| Formula | Symmetry | Theory | Remark | Hole mass (harmonic mean over directions) [m_e] |
|---|---|---|---|---|
| Ba2SrGa2O6 | C2/m | DFT-r2SCAN | doubtful | 1.548 |